ScMnGe [Pnma]; r²SCAN; highest magnetic moment on any atom 3.66 μB; magnetization 0.00 T; magnitude of the spin polarization at the Fermi level 0.00 %; lowest energy among non-FM spin configurations, referenced to FM -79 meV per magnetic atom
HfV2O6 [C2/m]; HSE06 (remark: the magnetic order is undecided); highest magnetic moment on any atom 0.72 μB; magnetization 0.00 T; lowest energy among non-FM spin configurations, referenced to FM -1 meV per magnetic atom
CoZr31N32 [Pm-3m, cubic]; r²SCAN (remark: the magnetic order is undecided); highest magnetic moment on any atom 2.06 μB; magnetization 0.04 T; magnitude of the spin polarization at the Fermi level 2 %; lowest energy among non-FM spin configurations, referenced to FM -5 meV per magnetic atom
VCo47Ga16 [Fmm2, orthorhombic]; r²SCAN; highest magnetic moment on any atom 1.85 μB; magnetization 1.24 T; magnitude of the spin polarization at the Fermi level 63 %; lowest energy among non-FM spin configurations, referenced to FM 31 meV per magnetic atom